{"formula": "NbTi3C2N2", "sg": "R3m", "case": "point defect Si(C) (next to 6 Ti), on 1 of 8 sublattice sites", "xc": "PBEsol", "substitutional energy [eV]": 3.5}
{"formula": "SrH2PbO2Br2", "sg": "Cm", "case": "(010) surface, 6.0 Å film", "xc": "HSE06", "surface energy [J m⁻²]": 0.4}
{"formula": "MoY6Sb2", "sg": "P-62m", "case": "(10-10) facet, 7.0 Å slab", "xc": "r2SCAN", "electron work function [eV]": 3.0}
{"formula": "MnN", "sg": "I4/mmm", "case": "point defect S(N), on 1 of 16 sublattice sites", "xc": "PBEsol", "substitutional energy [eV]": 1.6}
{"formula": "Sn5Se5S", "sg": "C2/m", "case": "(010) facet, 8.7 Å slab", "xc": "PET-OMAD-S (machine-learned potential)", "surface energy [J m⁻²]": 0.3}
{"formula": "NaGeSbO5", "sg": "C2/c", "case": "point defect Sn(Ge), on 1 of 6 sublattice sites", "xc": "HSE06", "remark": "doubtful: it includes the strain energy of another functional's geometry", "substitutional energy [eV]": 1.3}
{"formula": "SnIn2CdO6", "sg": "R3", "case": "point defect Pb(In) (site 1 of 2), on 1 of 6 sublattice sites", "xc": "r2SCAN", "substitutional energy [eV]": 2.7}
{"formula": "VIr2Zn", "sg": "P4/mmm", "xc": "OFR2", "calculated band gap [eV]": 0.0}
{"formula": "Ti2ZrGeO8", "sg": "Cmm2", "case": "point defect V(Ti)[0] (site 1 of 2), 48-atom supercell", "xc": "HSE12s", "remark": "doubtful", "calculated largest gap near EF [eV]": 1.928}
{"formula": "Rh4Zr3Mg", "sg": "R-3m", "case": "(11-20) facet, 9.1 Å slab", "xc": "HSE06", "electron work function [eV]": 4.1}
{"formula": "NpB2", "sg": "P6/mmm", "case": "point defect V(Np)[0], 24-atom supercell", "xc": "PBEsol", "density of states within about 0.4 eV of the Fermi energy [states/eV per atom]": 1.067, "spin polarization ratio near the Fermi energy [%]": 0.49, "net magnetic moment of the simulation cell (spin only) [μB]": 1.114, "maximum local spin moment [μB]": 1.590}
{"formula": "TaZr2CrC4", "sg": "Cmmm", "case": "point defect V(C)[0] (next to 1 Cr, 1 Ta and 4 Zr), 32-atom supercell", "xc": "HSE06", "density of states within about 0.4 eV of the Fermi energy [states/eV per atom]": 0.130, "spin polarization ratio near the Fermi energy [%]": -10.31, "net magnetic moment of the simulation cell (spin only) [μB]": 10.55, "maximum local spin moment [μB]": 2.687}
{"formula": "cubic CaZrF6", "sg": "Fm-3m", "xc": "LDA", "cell volume per atom [A^3/atom]": 19}
{"formula": "Ta2VC2", "sg": "Immm", "xc": "r2SCAN", "density of states within about 0.4 eV of the Fermi energy [states/eV per atom]": 0.430}
{"formula": "ZrGeSSe3", "sg": "Cmc2_1", "xc": "PET-OMat-S+D3(BJ) (machine-learned potential)", "formation enthalpy [eV/atom]": -0.8}
{"formula": "Al2Ga2PSbAs2", "sg": "Pm", "xc": "HSEsol", "calculated band gap [eV]": 1.1}